Computed values

GePtS2Te2 in P-3m1 was studied in vdW-DF-C09, where its calculated bandgap equals 0.00 eV.

CPb2Si in R3m (under 1.5 GPa pressure) was studied in HISS, where its calculated bandgap equals 0.00 eV.